{"formula": "diffusion of Zn along the Mo(110)–β-Si3N4(0001) coincidence boundary", "case": "lattices matched 15:2 by surface cells, in-plane rotation 19.5°, Si3N4 lattice strained to fit by 3.6% and 1.5%", "xc": "RPBE", "remark": "the same calculation in r2SCAN missed its lab check; an idealized interface", "E_m of the substitutional Zn–Mo vacancy pair along [-111] [eV]": 2.72, "E_m of the substitutional Zn–Mo vacancy pair along [1-12] [eV]": 2.72, "Zn interstitial(cy) migration barrier along [-111] [eV]": 2.85, "Zn interstitial(cy) migration barrier along [1-12] [eV]": 2.85}